- monolayer TiS3 on 1T-TaSe2: r2SCAN+rVV10 work per unit area to rigidly separate the interface 0.304 J/m2, equilibrium interlayer distance d$_{eq}$ 3.33 angstrom, WF of the contact 4.83 eV, vacuum level shift on adding the 2D layer 0.301 eV
- Cmcm ZrSi2(021) on C2/c Y2SiO5(11-1), fit 2: r2SCAN+rVV10 with HSE06 band edges (remark: this method failed a lab check: a barrier's change between two metals on one substrate) electron barrier height 2.56 eV, hole barrier height 4.00 eV